Computed values

We ran r²SCAN on antipolar orthorhombic (Pbca) Hf0.5Zr0.5O2 with Ti on 6.25% of the cation sites (clamped to the polar phase's (111) plane at 0% biaxial strain, in its own lowest orientation, one quasi-random Hf15Zr15Ti2O64 cell) (remark: not checked against measurements) and found that its energy relative to the polar Pca21 film is -7.2 meV per formula unit.